[r2SCAN+rVV10] amorphous 35.7Ta2O5-57.1TiO2-7.1Bi2O3 (mol%) (remark: a learned potential made the glass): mean Born charge (Bi) = 4.62 e, mean Born charge (O) = -2.58 e, mean Born charge (Ta) = 6.36 e, mean Born charge (Ti) = 5.11 e